DFT results

* trigonal HgCdSeTe (space group P3m1): PBEsol incompressibility 45 GPa
* monoclinic Fe<sub>3</sub>Mn<sub>3</sub>HfSi<sub>6</sub> (space group P2): PET-OMat-S (machine-learned potential) (remark: not the ground state) incompressibility 170 GPa
* tetragonal LaSi<sub>2</sub>TaO<sub>8</sub> (space group I-4m2): MACE-MPA-0+D3(BJ) (machine-learned potential) incompressibility 190 GPa
* HfZr4 (space group P-6m2): PET-OMat-S (machine-learned potential) incompressibility 92 GPa
* Ga4SeS3 (space group Cm): SevenNet-0+D3(BJ) (machine-learned potential) incompressibility 29 GPa
* cubic Cu<sub>2</sub>Co (space group Fm-3m): MEAM (force field) incompressibility 104 GPa
* In2AlPAs2 (space group Cm): LDA incompressibility 70 GPa
* cubic CuNiSi (space group F-43m): PET-OMat-S (machine-learned potential) incompressibility 147 GPa
* ZrScAgHg5 (space group Amm2): MACE-MPA-0 (machine-learned potential) incompressibility 70 GPa
* Hf4ZnSn intermetallic (space group C2/m): PET-OMat-S (machine-learned potential) incompressibility 105 GPa
* monoclinic Nb<sub>2</sub>YLaO<sub>8</sub> (space group C2): SevenNet-l3i5 (machine-learned potential) incompressibility 111 GPa
* rhombohedral GaInS<sub>3</sub> (space group R3c): SevenNet-l3i5+D3(BJ) (machine-learned potential) incompressibility 70 GPa